DFT results

Ru5Rh intermetallic in P-6m2, hexagonal, (11-20) slab, 8.1 Å thick film | optB88-vdW | work function: 4.77 eV
Ca3Ir4Sn4 in I-43m, (100) surface, 8.0 Å film | PBEsol | work function: 4.35 eV
(010) Ca2O2Cl3 surface in C2/m, monoclinic, 10.0 Å thick film | PBEsol | work function: 5.93 eV
BaAg3In, (100) film, about 8 Å thick, with Au for the outermost Ag | LDA | work function: 3.88 eV
Mo2Ru3Ni intermetallic in P3m1, trigonal, (11-20) slab, 4.1 Å thick film | PBEsol | work function: 4.34 eV
Ta7Cr6 intermetallic, thin (10-11)-oriented layer, roughly 8 Å in thickness, outermost Cr sites occupied by Co | WC | work function: 3.82 eV
MnPdGa2 intermetallic in P4/mmm, tetragonal, (110) slab, 5.9 Å thick film | r²SCAN | work function: 4.65 eV
(110) Zr4CN surface in I41md, tetragonal, 8.1 Å thick film | r²SCAN | work function: 3.13 eV
NbNiSn intermetallic in F-43m, cubic, (110) slab, 8.4 Å thick film | mBEEF | work function: 4.79 eV
scandium bismuth selenide (ScBiSe) in P4/nmm, tetragonal, (110) slab, 10.8 Å thick film | LDA | work function: 3.88 eV
yttrium scandium zirconium antimonide (YSc2ZrSb2) in I4mm, tetragonal, (100) slab, 8.3 Å thick film | r²SCAN | work function: 3.44 eV
Hf3Ti2In3 intermetallic in P63/mcm, hexagonal, (11-20) slab, 8.2 Å thick film | r²SCAN+SOC | work function: 4.53 eV
Sc3Pd2 intermetallic in P4/mmm, tetragonal, (110) slab, 6.9 Å thick film | r²SCAN | work function: 3.50 eV
tantalum vanadium boride (TaVB3) in Cmcm, orthorhombic, (001) slab, 9.1 Å thick film | r²SCAN | work function: 4.60 eV
niobium tungsten chromium carbide (Nb2WCrC2) in P4mm, tetragonal, (110) slab, 4.4 Å thick film | HSE06 | work function: 4.18 eV
(11-20) HfZrCSb surface in P-3m1, trigonal, 6.8 Å thick film | r²SCAN | work function: 3.81 eV